Compound & Space group & Method & Computed gap between occupied and unoccupied bands at the sampled k-points (may overestimate the band gap, reported as 0 below 0.1 eV) [eV] \\
\hline
orthorhombic FeLuSr2O5 & Ima2, No. 46 & r²SCAN & 2.30 \\